Simulation summary

| formula | space group | case | functional | remark | result |
|---|---|---|---|---|---|
| double perovskite Sr2CoTeO6 | - | - | DFT (r2SCAN) | - | net spin moment 0.00 Bohr magnetons per atom |
| inverse trirutile Cr2WO6(110) surface | - | on: cation, u: Cr 0 W 0 | r2SCAN+U with 0 eV on Cr and 0 eV on W | with the H2O split | adsorption energy E_ads of H2O on a surface metal or metalloid cation -2.42 eV |
| ZnAlAsS | Pca21 | - | the study of doping limits (r2SCAN, against HSE06's band edges) | - | p-type doping limit above the VBM 0.62 eV; n-type Fermi-level pinning position below the conduction band edge 0.91 eV |
| Ce2NiRu(100) surface | P21/c | NM calculation | DFT (r2SCAN) | - | surface formation energy 1.00 J m⁻² |
| CoNi7Si8 | P-1 | S in dilute solid solution | DFT (r2SCAN) | - | E_sol(S_Si) 0.56 eV; solution energy of S on the Si site at saturation 1.54 eV; volume change per S atom substituting for Si 1.6 Å^3 |
| Ca2CdSb2 | Pnma | - | DFT (r2SCAN) | - | net spin moment 0.00 Bohr magnetons per atom |
| Y7V8WO32 | I-4 | - | r2SCANh | - | atomic volume 11.4 A^3/atom |
| CrOF | Pmmn | - | r2SCAN+rVV10 | - | net spin moment 0.00 Bohr magnetons per atom |